Calculated properties

Formula & Space group & System & Method & Result \\
\hline
θ-Al2O3 & C2/m & vacancy of O, charge -1, spin 1/2, on the O site with 3 Al at a mean 1.79 Å, about Cs symmetry & PBEsol on HSE06 geometries & net spin on all the Al atoms 0.63 electrons; net spin on all the O atoms 0.37 electrons \\
wurtzite AlN & - & Al vacancy, charge 0, spin 3/2, about C3v symmetry & DD-PBE0 on HSE06 geometries & net spin on all the Al atoms 0.01 electrons; net spin on all the N atoms 2.99 electrons \\